Simulation summary

clean Cu(110), surface Cu atom (bonded to 12 Cu; 2.5 Å below the surface's top heavy atom; one of 12 alike) by RPBE ΔSCF on r²SCAN+rVV10 geometries -> core-level Cu 2p3/2 binding energy (from the Fermi level, calibrated to one measured line) 932.77 eV, core-level Cu 2p3/2 binding-energy shift (relative to the substrate's own line) -0.04 eV
α-Si3N4 (space group P31c), Re on Si's site, on the 6c site with 4 N neighbours at a mean 1.74 Å by r²SCAN with HSE06 band edges (remark: spin-orbit coupling matters here, and is left out; less sure for a partly filled d or f shell; an unsure finite-size correction; the carriers may be the host's own; a charge may not be stable; the host's gap may be too narrow) -> transition level above valence band (-3/-4) 5.81 eV, transition level below conduction band (-3/-4) 0.32 eV
Si, B-vacancy complex (B_Si–V_Si), N↑ − N↓ equivalent to 0 μB at q = +1 and 1 μB at q = 0 by HISS (remark: such values missed their lab check) -> relaxation energy (charge +1, from the geometry of charge 0) 0.22 eV, Huang Rhys factor (charge +1, from the geometry of charge 0) 16, effective phonon energy (charge +1, along the +1/0 configuration coordinate) 14 meV, relaxation energy (charge 0, from the geometry of charge +1) 0.10 eV, Huang Rhys factor (charge 0, from the geometry of charge +1) 7.6, effective phonon energy (charge 0, along the +1/0 configuration coordinate) 13 meV
reaction SiCl2* → SiCl* + Cl* on Ni/Si-terminated NiSi(111) precovered with 3.5 Cl per nm², slab area 1.16 × 10⁻¹⁴ cm² per cell by r²SCAN+rVV10//rev-vdW-DF2 (remark: the same calculation in rev-vdW-DF2 missed its lab check on clean surfaces' barriers; the saddle has no imaginary mode on a rigid slab; the surface itself rearranges; the layer rearranges into a higher form than its reference, and a lower one may exist) -> activation barrier from the adsorbed reactant 0.23 eV, reverse activation barrier from the separately adsorbed products 0.95 eV, energy of the transition state less that on the clean surface, both relative to the gas 0.43 eV